Formula  System  Theory  Remark  Bond length O-H [Å]  Bond length O-C [Å]  Hydrogen-bond length from H to its acceptor (donated to O) [Å]  Height above the adsorbate-free surface's top heavy atom [Å]
a-SiO₂ functionalized with OH at 4.1 groups/nm²  O atom (in a molecule with no bond to the surface; bonded to H and C; donating an H bond to O) of intact adsorbed hexafluoroacetylacetone (enol), coverage 0.69 per nm²  r2SCAN+rVV10  one small patch, and a learned potential made the glass; the surface is metastable, as it has a lower form  1.00  1.30  1.68  1.5